Simulation summary

We ran LDA on the Mn-Co compound Mn3Co in Cmmm and found that its formation energy is 0.14 eV atom⁻¹.
We ran PBE on ZrGeH2 in Pmm2 and found that its calculated density is 5.329 g/cc, its avg. NN distance rNN is 1.931 Å, its length of lattice vector a is 3.243 Å, its unit cell dimension b is 3.506 Å, its unit-cell edge length c is 13.64 Å and its avg. NN distance at the Ge site (4 neighbors) is 2.084 Å.
We ran PBE on AlGa3NSb3 in P3m1 and found that its calculated VBM–CBM gap is 0.00 eV.
We ran PBE on the titanium cobalt nickel silicide Ti2CoNiSi2 in P21/m and found that its bulk modulus B is 178 GPa.
When hexagonal GaInO3 in P63/mmc (at a pressure of 1.5 GPa) is calculated with r²SCAN, the hole effective mass (harmonic mean over directions) is 1.596 mₑ.
When the niobium tungsten molybdenum silicide NbW2MoSi8 in P2/m (biaxial ε∥ = -0.5%, (010) plane) is calculated with PBE, the calculated VBM–CBM gap is 0.00 eV.
When the magnesium tin sulfide Mg2SnS3 in P-3m1 is calculated with PBEsol, the lowest ω_opt(Γ) (< 0 if imaginary) is 74.64 1/cm.
When Zr3CN2 in C2/m (C2/m atomic arrangement with 50% mixed pairs) is calculated with PET-OMAD-S (machine-learned potential), the average volume per atom is 12.1 Å3/atom.